Task: estimate the r²SCAN result for the (110) face of TaFe4Al3 (P4/mmm) (film thickness 4.1 Å).
Answer: DOS near EF (about ±0.2 eV) 0.512 states/eV per atom and highest spin magnetic moment among all atomic sites 2.777 μB

Q: What does PBEsol give for ordered Ba0.2Sr0.8O (C2/m) (remark: doubtful)?
A: The electron effective mass is 0.51 m₀.

Q: What does r²SCAN give for the (11-20) surface of CsLi2BiBr6 (R-3) (3.5 Å film)?
A: The E_vac − E_VBM is 6.8 eV.

Task: estimate the LDA result for Rh substituting for Mg (RhMg) in B3 MgSe (3.7% Rh-doped).
Answer: net spin magnetic moment per cell 2.999 μB and highest spin magnetic moment among all atomic sites 1.682 μB

Task: estimate the vdW-DF-cx result for Na3Sr3La3O2F16 (P1) (far configuration).
Answer: net spin magnetic moment per cell 2 μB and highest spin magnetic moment among all atomic sites 0.858 μB

Q: What does PET-MAD-S 1.6 (machine-learned potential) give for PdW15 (R-3m) (far configuration)?
A: The E_int of the pair (< 0 for attraction) is -0.087 eV.

Q: What does HSE06 give for C substituting for N (CN) (site 1 of 2) in ScZr5N6 (C2/m) (substituted fraction x = 1/18)?
A: The substitution energy is 1.4 eV.

Task: estimate the LDA result for Ga substituting for Sn (site 2 of 2) in Sn2BiTaO6 (R3) (1 in 8) (remark: doubtful: it includes the strain energy of another functional's geometry).
Answer: substitution energy 0.8 eV

Task: estimate the HSE12s result for Ti4WAl2C3 (R3m).
Answer: DOS near EF (about ±0.4 eV) 0.264 states/eV per atom

Task: estimate the r²SCAN+rVV10 result for Co substituting for Ni (CoNi) in Pt7Ni (Fm-3m) (substituted fraction x = 1/4).
Answer: substitution energy -0.4 eV

Task: estimate the r²SCAN result for Li substituting for Ag (LiAg) (site 1 of 3) in Ag5Cu4 (R3) (substituted fraction x = 1/20).
Answer: a-axis lattice constant 4.807 Å, cell length c 19.89 Å, mean dopant–neighbour distance over the 12 closest atoms 2.732 Å and lattice volume change on a per-atom basis -0.706 %

Q: What does HSE06 give for the (110) surface of Nb3MoRu (Cmcm) (8.7 Å film)?
A: The workfunction is 3.9 eV.

Task: estimate the PET-OMAD-S (machine-learned potential) result for ordered Zr2Se0.75S0.25 (Imm2).
Answer: volume per atom 21 Å³ per atom

Q: What does r²SCAN give for Cd2Hg2Mg3Zn3Se10 (Pm)?
A: The electron effective mass is 0.11 m₀.

Task: estimate the r²SCAN result for the (11-20) face of KTiS2 (R3m) (film thickness 3.5 Å).
Answer: mean nearest-neighbour distance 2.592 Å, film thickness (nucleus to nucleus) 2.505 Å and minimum atomic pair distance r_min 2.348 Å

Task: estimate the MS-B86bl result for the (001) surface of Nb3Ru (Cmcm) (4.5 Å film).
Answer: workfunction 4.2 eV